1. amorphous In-Ga oxide (In:Ga = 1:2), O atom (neighbours In at 2.06 Å (which has 6 O), In at 2.10 Å (5 O), In at 2.31 Å (6 O); 3.85 Å from the defect) at an O vacancy holding one H (charge 0; as H on metal; the missing O was bonded to 1 In and 2 Ga; nearest metals Ga at 1.8 Å, Ga at 1.9 Å, In at 2.5 Å, In at 3.3 Å and Ga at 3.4 Å): HSE06 on r2SCAN geometries (remark: not checked against measurements; a learned potential made the glass; this form is never the stable one in HSE06) ¹⁷O isotropic hyperfine coupling constant -45.1 MHz, oxygen-17 principal hyperfine parameter A of smallest magnitude -34.1 MHz, intermediate-magnitude ¹⁷O A-tensor principal component -34.3 MHz, ¹⁷O hyperfine coupling Azz (largest-magnitude principal value) -66.8 MHz
2. amorphous Ga-Zn oxide (Ga:Zn = 1:2), O atom (neighbours Ga at 1.88 Å (which has 3 O), Zn at 1.93 Å (4 O), Zn at 2.00 Å (5 O), Zn at 2.09 Å (4 O); 2.92 Å from the defect) at an O vacancy holding one H (charge 0; as H on metal; the missing O was bonded to 1 Ga and 2 Zn; nearest metals Zn at 1.7 Å, Ga at 1.9 Å, Zn at 2.3 Å, Zn at 3.2 Å and Zn at 3.4 Å): LAK on r2SCAN geometries (remark: not checked against measurements; a learned potential made the glass; it may ionize in a larger cell; this form is never the stable one in HSE06) ¹⁷O isotropic hyperfine coupling constant -65.9 MHz, oxygen-17 principal hyperfine parameter A of smallest magnitude -56.7 MHz, intermediate-magnitude ¹⁷O A-tensor principal component -57.1 MHz, ¹⁷O hyperfine coupling Azz (largest-magnitude principal value) -83.8 MHz
3. amorphous oxide with a metal composition of In:Ga:Zn = 1:1:2, O atom (neighbours Ga at 1.82 Å (which has 3 O), Zn at 1.87 Å (4 O), Zn at 1.95 Å (4 O); 3.23 Å from the defect) at an O vacancy with one H 3.4 Å away (charge 0; as H on metal; the missing O was bonded to 1 Ga and 3 Zn; the metals nearest to the vacant site are Zn at 1.8 Å, Ga at 1.8 Å, Zn at 2.9 Å, Zn at 3.4 Å and Zn at 3.4 Å): HSE06 on r2SCAN geometries (remark: not checked against measurements; a learned potential made the glass; this form is never the stable one in HSE06) ¹⁷O isotropic hyperfine coupling constant -45.3 MHz, oxygen-17 principal hyperfine parameter A of smallest magnitude -27.7 MHz, intermediate-magnitude ¹⁷O A-tensor principal component -28.3 MHz, ¹⁷O hyperfine coupling Azz (largest-magnitude principal value) -79.8 MHz
4. amorphous oxide with a metal composition of In:Ga:Zn = 3:2:1, O atom (neighbours Ga at 2.03 Å (which has 4 O), Zn at 2.03 Å (4 O), In at 2.13 Å (4 O), In at 2.20 Å (6 O); 2.61 Å from the defect) at an O vacancy with one H 3.1 Å away (charge 0; as H on metal; the missing O was bonded to 2 In and 2 Ga; the metals nearest to the vacant site are Zn at 2.2 Å, In at 2.2 Å, In at 2.3 Å, In at 2.5 Å and Ga at 3.6 Å): LAK on r2SCAN geometries (remark: not checked against measurements; a learned potential made the glass; it may ionize in a larger cell; this form is never the stable one in HSE06) ¹⁷O isotropic hyperfine coupling constant -53.5 MHz, oxygen-17 principal hyperfine parameter A of smallest magnitude -44.8 MHz, intermediate-magnitude ¹⁷O A-tensor principal component -45.0 MHz, ¹⁷O hyperfine coupling Azz (largest-magnitude principal value) -70.7 MHz
5. low-density a-InGaZnO4 (ρ = 4.75 g/cm³), O atom (neighbours In at 2.05 Å (which has 3 O), In at 2.05 Å (5 O), In at 2.08 Å (4 O); 4.12 Å from the defect) at an O vacancy holding one H (charge 0; as H on metal; the missing O was bonded to 2 In and 1 Zn; nearest metals In at 2.1 Å, Zn at 2.5 Å, In at 2.5 Å, Zn at 2.6 Å and Zn at 3.7 Å): HSE06 on r2SCAN geometries (remark: not checked against measurements; a learned potential made the glass; this form is never the stable one in HSE06) ¹⁷O isotropic hyperfine coupling constant -59.4 MHz, oxygen-17 principal hyperfine parameter A of smallest magnitude -46.8 MHz, intermediate-magnitude ¹⁷O A-tensor principal component -47.3 MHz, ¹⁷O hyperfine coupling Azz (largest-magnitude principal value) -84.2 MHz
6. amorphous oxide with a metal composition of In:Ga:Zn = 1:3:2, O atom (neighbours Ga at 1.85 Å (which has 4 O), Ga at 2.13 Å (5 O), In at 2.22 Å (4 O), In at 2.61 Å (4 O); 2.95 Å from the defect) at an O vacancy with one H 2.4 Å away (charge 0; as H on metal; the missing O was bonded to 2 In, 1 Ga and 1 Zn; the metals nearest to the vacant site are In at 2.0 Å, In at 2.1 Å, Ga at 2.2 Å, Zn at 2.5 Å and Zn at 3.6 Å): r2SCAN (remark: not checked against measurements; a learned potential made the glass; this form is never the stable one in HSE06) ¹⁷O isotropic hyperfine coupling constant -134 MHz, oxygen-17 principal hyperfine parameter A of smallest magnitude -121 MHz, intermediate-magnitude ¹⁷O A-tensor principal component -122 MHz, ¹⁷O hyperfine coupling Azz (largest-magnitude principal value) -160 MHz
7. amorphous oxide of Ga and Zn in the atomic ratio 5:1, O atom (neighbours Ga at 1.84 Å (which has 5 O), Ga at 1.85 Å (3 O), Zn at 2.04 Å (5 O); 3.39 Å from the defect) at an O vacancy with two H 2.3 and 2.4 Å away (charge +1; as H2; the missing O was bonded to 3 Ga; the metals nearest to the vacant site are Ga at 1.7 Å, Ga at 2.6 Å, Ga at 2.8 Å, Ga at 2.9 Å and Ga at 3.4 Å): LAK on r2SCAN geometries (remark: not checked against measurements; a learned potential made the glass; this form is never the stable one in HSE06) ¹⁷O isotropic hyperfine coupling constant -66.5 MHz, oxygen-17 principal hyperfine parameter A of smallest magnitude -53.3 MHz, intermediate-magnitude ¹⁷O A-tensor principal component -53.5 MHz, ¹⁷O hyperfine coupling Azz (largest-magnitude principal value) -92.8 MHz
8. amorphous oxide with a metal composition of In:Ga:Zn = 1:4:1, O atom (neighbours Ga at 1.99 Å (which has 4 O), Zn at 2.09 Å (4 O), In at 2.17 Å (5 O), Ga at 2.24 Å (6 O), In at 2.58 Å (5 O); 2.97 Å from the defect) at an O vacancy holding one H (charge 0; as H on metal; the missing O was bonded to 1 In, 1 Ga and 1 Zn; nearest metals In at 1.9 Å, Ga at 1.9 Å, Zn at 2.3 Å, Ga at 3.5 Å and Ga at 3.7 Å): HSE06 on r2SCAN geometries (remark: not checked against measurements; a learned potential made the glass; it may ionize in a larger cell; this form is never the stable one in HSE06) ¹⁷O isotropic hyperfine coupling constant -150 MHz, oxygen-17 principal hyperfine parameter A of smallest magnitude -137 MHz, intermediate-magnitude ¹⁷O A-tensor principal component -139 MHz, ¹⁷O hyperfine coupling Azz (largest-magnitude principal value) -174 MHz
9. a-In2O3, O atom (neighbours In at 2.10 Å (which has 4 O), In at 2.14 Å (6 O), In at 2.17 Å (5 O), In at 2.52 Å (6 O); 2.51 Å from the defect) at an O vacancy with one H 3.3 Å away (charge 0; as H on metal; the missing O was bonded to 3 In; the metals nearest to the vacant site are In at 1.6 Å, In at 2.1 Å, In at 2.4 Å, In at 3.1 Å and In at 3.8 Å): r2SCAN (remark: not checked against measurements; a learned potential made the glass; this form is never the stable one in HSE06) ¹⁷O isotropic hyperfine coupling constant -63.4 MHz, oxygen-17 principal hyperfine parameter A of smallest magnitude -52.6 MHz, intermediate-magnitude ¹⁷O A-tensor principal component -52.8 MHz, ¹⁷O hyperfine coupling Azz (largest-magnitude principal value) -84.8 MHz
10. amorphous oxide of Ga and Zn in the atomic ratio 2:1, O atom (neighbours Ga at 1.80 Å (which has 4 O), Ga at 1.94 Å (5 O), Ga at 1.97 Å (3 O); 2.9 Å from the defect) at an O vacancy with one H 3.0 Å away (charge 0; as H on metal; the missing O was bonded to 2 Ga and 2 Zn; the metals nearest to the vacant site are Ga at 1.9 Å, Zn at 2.1 Å, Ga at 2.1 Å, Zn at 3.2 Å and Ga at 3.2 Å): r2SCAN (remark: not checked against measurements; a learned potential made the glass; this form is never the stable one in HSE06) ¹⁷O isotropic hyperfine coupling constant -33.3 MHz, oxygen-17 principal hyperfine parameter A of smallest magnitude -23.4 MHz, intermediate-magnitude ¹⁷O A-tensor principal component -23.5 MHz, ¹⁷O hyperfine coupling Azz (largest-magnitude principal value) -53.1 MHz
11. amorphous oxide of Ga and Zn in the atomic ratio 1:5, O atom (neighbours Zn at 1.94 Å (which has 4 O), Zn at 1.96 Å (3 O), Zn at 1.99 Å (4 O), Zn at 1.99 Å (4 O); 2.91 Å from the defect) at an O vacancy holding one H (charge 0; as H on metal; the missing O was bonded to 4 Zn; nearest metals Zn at 2.0 Å, Zn at 2.0 Å, Zn at 2.1 Å, Zn at 2.3 Å and Zn at 3.5 Å): LAK on r2SCAN geometries (remark: not checked against measurements; a learned potential made the glass; it may ionize in a larger cell; this form is never the stable one in HSE06) ¹⁷O isotropic hyperfine coupling constant -53.9 MHz, oxygen-17 principal hyperfine parameter A of smallest magnitude -47.6 MHz, intermediate-magnitude ¹⁷O A-tensor principal component -47.8 MHz, ¹⁷O hyperfine coupling Azz (largest-magnitude principal value) -66.2 MHz
12. amorphous oxide of In and Zn in the atomic ratio 1:2, O atom (neighbours Zn at 1.90 Å (which has 2 O), Zn at 2.00 Å (4 O), Zn at 2.07 Å (4 O), In at 2.12 Å (5 O); 2.78 Å from the defect) at an O vacancy holding one H (charge 0; as H on metal; the missing O was bonded to 1 In and 3 Zn; nearest metals Zn at 2.0 Å, Zn at 2.3 Å, Zn at 2.3 Å, In at 2.4 Å and Zn at 2.7 Å): HSE06 on r2SCAN geometries (remark: not checked against measurements; a learned potential made the glass; it may ionize in a larger cell; this form is never the stable one in HSE06) ¹⁷O isotropic hyperfine coupling constant -77.0 MHz, oxygen-17 principal hyperfine parameter A of smallest magnitude -62.0 MHz, intermediate-magnitude ¹⁷O A-tensor principal component -63.0 MHz, ¹⁷O hyperfine coupling Azz (largest-magnitude principal value) -105 MHz
13. amorphous oxide with a metal composition of In:Ga:Zn = 1:2:1, O atom (neighbours Ga at 1.85 Å (which has 3 O), Zn at 1.90 Å (4 O), In at 2.05 Å (5 O); 3.2 Å from the defect) at an O vacancy holding one H (charge 0; as H on metal; the missing O was bonded to 2 Ga and 1 Zn; nearest metals Zn at 1.7 Å, Ga at 1.9 Å, Ga at 1.9 Å, Ga at 3.1 Å and Zn at 3.3 Å): r2SCAN (remark: not checked against measurements; a learned potential made the glass; it may ionize in a larger cell; this form is never the stable one in HSE06) ¹⁷O isotropic hyperfine coupling constant -90.0 MHz, oxygen-17 principal hyperfine parameter A of smallest magnitude -79.0 MHz, intermediate-magnitude ¹⁷O A-tensor principal component -80.0 MHz, ¹⁷O hyperfine coupling Azz (largest-magnitude principal value) -111 MHz
14. amorphous oxide with a metal composition of In:Ga:Zn = 1:3:6, O atom (neighbours Zn at 1.85 Å (which has 3 O), In at 2.07 Å (4 O), Zn at 2.16 Å (4 O), Zn at 2.18 Å (5 O); 3.18 Å from the defect) at an O vacancy holding one H (charge 0; as H on metal; the missing O was bonded to 2 Ga and 2 Zn; nearest metals Ga at 1.8 Å, Ga at 2.1 Å, Zn at 2.5 Å, Zn at 2.9 Å and Zn at 2.9 Å): r2SCAN (remark: not checked against measurements; a learned potential made the glass; this form is never the stable one in HSE06) ¹⁷O isotropic hyperfine coupling constant -44.4 MHz, oxygen-17 principal hyperfine parameter A of smallest magnitude -29.4 MHz, intermediate-magnitude ¹⁷O A-tensor principal component -29.7 MHz, ¹⁷O hyperfine coupling Azz (largest-magnitude principal value) -74.2 MHz
15. amorphous oxide of In and Zn in the atomic ratio 2:1, O atom (neighbours In at 2.10 Å (which has 6 O), In at 2.11 Å (6 O), Zn at 2.14 Å (5 O), In at 2.18 Å (4 O); 2.85 Å from the defect) at an O vacancy holding one H (charge 0; as H on metal; the missing O was bonded to 2 In and 1 Zn; nearest metals In at 2.1 Å, In at 2.2 Å, Zn at 2.8 Å, In at 3.5 Å and Zn at 3.7 Å): LAK on r2SCAN geometries (remark: not checked against measurements; a learned potential made the glass; it may ionize in a larger cell; this form is never the stable one in HSE06) ¹⁷O isotropic hyperfine coupling constant -80.0 MHz, oxygen-17 principal hyperfine parameter A of smallest magnitude -68.0 MHz, intermediate-magnitude ¹⁷O A-tensor principal component -69.0 MHz, ¹⁷O hyperfine coupling Azz (largest-magnitude principal value) -103 MHz
16. amorphous oxide of Ga and Zn in the atomic ratio 1:1, O atom (neighbours Ga at 1.92 Å (which has 4 O), Ga at 1.92 Å (4 O), Zn at 2.14 Å (4 O), Zn at 2.15 Å (5 O); 5.27 Å from the defect) at an O vacancy holding one H (charge 0; as H on metal; the missing O was bonded to 2 Ga and 1 Zn; nearest metals Ga at 1.9 Å, Ga at 2.0 Å, Zn at 3.4 Å, Ga at 3.7 Å and Ga at 3.7 Å): r2SCAN (remark: not checked against measurements; a learned potential made the glass; this form is never the stable one in HSE06) ¹⁷O isotropic hyperfine coupling constant -80.0 MHz, oxygen-17 principal hyperfine parameter A of smallest magnitude -72.3 MHz, intermediate-magnitude ¹⁷O A-tensor principal component -72.4 MHz, ¹⁷O hyperfine coupling Azz (largest-magnitude principal value) -95.4 MHz
17. amorphous oxide with a metal composition of In:Ga:Zn = 5:1:6, O atom (neighbours Zn at 1.96 Å (which has 4 O), Zn at 2.13 Å (4 O), In at 2.17 Å (5 O), In at 2.30 Å (4 O); 2.91 Å from the defect) at an O vacancy with one H 2.4 Å away (charge 0; as H on metal; the missing O was bonded to 2 In and 2 Zn; the metals nearest to the vacant site are In at 1.8 Å, In at 2.0 Å, In at 2.5 Å, Zn at 2.5 Å and Zn at 2.8 Å): HSE06 on r2SCAN geometries (remark: not checked against measurements; a learned potential made the glass; it may ionize in a larger cell; this form is never the stable one in HSE06) ¹⁷O isotropic hyperfine coupling constant -64.7 MHz, oxygen-17 principal hyperfine parameter A of smallest magnitude -54.5 MHz, intermediate-magnitude ¹⁷O A-tensor principal component -54.7 MHz, ¹⁷O hyperfine coupling Azz (largest-magnitude principal value) -84.8 MHz